Relaxed structures from a DFT study of the ligand transfer F* + Zn(C2H5)2 → C2H5* + ZnF(C2H5), which hands C2H5 to the added Zr atom (originally bonded to 6 F) on β-ZrF4(100) with one added ZrF4 unit

They can include metastable forms and reference structures, such as a clean host or a free molecule. Learned potentials proposed many of the starting structures, and made any amorphous part.

A slab (C4F132H10ZnZr33), relaxed in r2SCAN+rVV10 with the first 54 atoms held:
180
Lattice="12.5928 0 0 3.1541 12.1914 0 0 0 30" pbc="T T F"
F 8.293 0.229 6.013
F 3.203 1.425 6
F 3.574 6.325 6.014
F 11.076 7.521 6
F 10.513 4.226 6.604
F 6.764 6.041 6.618
F 5.794 10.322 6.604
F 14.638 12.137 6.617
F 1.495 4.386 6.896
F 9.369 10.482 6.896
F 5.878 0.895 7.079
F 13.751 6.991 7.079
F 4.005 3.724 7.285
F 11.879 9.819 7.285
Zr 4.113 1.719 7.613
Zr 2.83 5.574 7.57
Zr 11.987 7.815 7.613
Zr 10.704 11.67 7.57
F 10.845 2.102 8.087
F 6.126 8.197 8.088
F 8.74 5.354 8.188
F 4.021 11.45 8.188
F 11.486 5.972 8.32
F 6.767 12.068 8.32
F 4.787 5.819 8.4
F 12.66 11.915 8.4
Zr 11.532 0.152 8.48
Zr 10.416 4.125 8.471
Zr 6.812 6.248 8.48
Zr 5.697 10.221 8.471
F 7.436 0.999 9.049
F 2.662 2.151 9
F 2.717 7.094 9.049
F 10.536 8.247 9.001
F 0.376 1.393 9.327
F 5.309 2.244 9.284
F 8.855 3.015 9.265
F 12.305 3.808 9.312
F 6.688 4.335 9.289
F 8.249 7.488 9.327
F 13.182 8.34 9.285
F 4.135 9.111 9.265
F 7.586 9.904 9.312
F 14.561 10.431 9.289
F 2.225 4.56 9.396
F 10.1 10.656 9.396
F 10.72 0.757 10.428
Zr 7.088 2.545 10.386
Zr 1.327 2.974 10.4
F 10.132 5.055 10.414
F 6.001 6.853 10.428
Zr 2.369 8.641 10.386
Zr 9.201 9.069 10.4
F 5.413 11.15 10.414
F 14.069 7.052 11.435
F 11.008 9.432 11.429
F 6.194 0.982 11.46
F 1.84 1.194 11.456
F 8.641 1.625 11.483
F 3.099 3.359 11.487
F 5.615 3.497 11.546
F 8.037 4.028 11.469
F 9.709 7.3 11.452
F 3.925 7.741 11.511
F 3.319 10.141 11.477
F 8.672 10.742 11.531
F 12.289 2.455 11.566
F 13.41 4.633 11.565
F 7.552 8.558 11.555
F 13.511 9.582 11.559
Zr 9.383 5.386 12.333
F 7.492 6.171 12.307
F 12.227 0.097 12.357
Zr 10.608 1.468 12.364
F 10.303 3.485 12.366
Zr 5.892 7.558 12.368
F 5.582 9.593 12.414
Zr 4.671 11.486 12.35
F 5.085 5.702 12.809
F 11.392 5.684 12.768
F 6.676 11.809 12.769
F 13 11.784 12.769
F 10.592 11.326 12.998
Zr 12.158 9.926 13.126
F 4.625 1.794 13.199
Zr 4.302 3.806 13.169
F 2.683 5.178 13.206
Zr 13.392 5.995 13.181
F 12.458 7.893 13.165
Zr 8.695 12.088 13.171
F 9.372 6.736 13.945
F 2.219 7.428 13.864
F 10.471 9.016 13.904
F 1.493 0.612 13.992
F 9.288 1.802 13.966
F 2.608 2.801 13.969
F 6.271 3.634 14.029
F 8.665 4.338 14.017
F 4.637 7.945 14.048
F 7.131 7.887 14.032
F 8.358 10.181 14.003
F 6.909 1.217 14.065
F 11.8 1.851 14.088
F 13.051 4.047 14.065
F 14.009 9.758 14.123
F 3.891 10.406 14.073
F 4.88 0.202 15.146
Zr 0.974 2.305 15.133
Zr 7.847 2.759 15.147
F 4.182 4.446 15.12
F 12.804 6.3 15.114
Zr 8.879 8.4 15.095
Zr 3.064 8.799 15.116
F 11.907 10.851 15.072
F 10.676 7.643 15.943
F 9.632 3.146 16.129
F 3.532 6.934 16.102
F 0.211 0.674 16.249
F 8.273 0.953 16.249
F 2.652 1.418 16.21
F 1.926 3.799 16.234
F 14.022 8.215 16.209
F 7.282 9.193 16.163
F 9.701 10 16.216
F 6.09 2.309 16.268
F 7.484 4.36 16.434
F 8.282 6.915 16.408
F 15.04 10.429 16.41
F 12.171 3.061 16.51
F 4.632 9.194 16.487
Zr 3.356 5.105 17.042
Zr 11.173 11.199 16.992
Zr 4.536 1.19 17.05
F 5.416 5.482 17.135
Zr 12.392 7.241 17.145
F 12.137 9.404 17.11
F 6.838 11.475 17.239
F 11.487 5.418 17.314
F 14.065 5.911 17.314
F 6.281 0.045 17.425
F 4.055 3.171 17.463
F 13.083 11.772 17.641
Zr 6.13 9.684 17.893
Zr 15.164 11.801 17.893
Zr 10.708 3.494 17.987
Zr 7.304 5.809 17.976
F 6.177 7.621 18.002
F 4.491 11.191 18.079
F 9.184 4.918 18.227
F 11.753 1.494 18.479
F 10.757 7.705 18.451
F 9.327 2.332 18.629
F 8.085 9.527 18.578
F 13.253 7.709 18.804
F 10.572 10.443 18.772
F 4.383 1.086 18.924
F 3.471 5.341 18.903
F 8.28 7.12 19.246
F 6.684 4.769 19.408
F 14.857 10.87 19.518
F 11.625 3.96 19.57
F 5.705 9.607 19.725
Zr 9.601 8.711 19.896
H 3.499 8.149 20.061
H 11.843 9.118 20.067
H 12.559 11.498 20.508
Zn 13.898 8.686 21.04
H 2.984 6.853 21.108
C 3.08 7.942 21.055
C 12.084 9.451 21.093
F 8.926 9.997 21.105
F 9.902 7.385 21.208
C 12.009 10.965 21.285
H 10.989 11.355 21.303
H 11.523 8.894 21.844
H 5.021 8.007 22.055
C 4.026 8.454 22.142
H 4.16 9.536 22.091
H 12.47 11.239 22.236
H 3.652 8.218 23.141
